{"compound": "monoclinic Sr4O2I3Br", "space_group": "Cm, no. 8", "method": "DFT (r2SCAN)", "mean distance from I to its 10 nearest neighbours [Å]": 3.677, "mean distance from Br to its 10 nearest neighbours [Å]": 3.622}